DFT results

formula, symmetry, system, theory, remark, result
ordered Mg0.25Hg0.25Zn0.5Te, No. 160, -, r2SCAN, -, lattice constant a 4.455 Å; lattice constant c 44.00 Å
TiTaNb, No. 156, "Va_Ta^{0}, 27-atom cell", r2SCAN, -, mean outward shift of the defect site's first shell of neighbours -0.053 Å; largest shift of a host atom 0.299 Å
Y3CuSiSe7, No. 173, "Li_i^{0}, 24-atom cell", PBEsol, doubtful, net spin moment of the cell 0.374 μB; largest spin moment on one atom 0.053 μB
Cu14ZnGe, No. 38, "Va_Cu^{0} (site 1 of 7), 48-atom cell", HSE12s, -, density of states within about 0.4 eV of the Fermi level 0.228 states/eV per atom
Mg2RuGa(10-10) surface, No. 194, 14.9 Å film, HSE06, -, density of states within about 0.2 eV of the Fermi level 0.419 states/eV per atom
WMo2Cr, No. 216, -, r2SCAN-L, doubtful, net magnetic moment 0.06 μB per atom
Ta2RuNiSi2(11-20) surface, No. 160, 8.1 Å film, MACE-MPA-0 (machine-learned potential), -, surface energy 2.09 J/m²
heterogenite (HCoO2), No. 166, "(10-10)-oriented surface, 8.2 Å film", PBEsol, -, calculated band gap 0.00 eV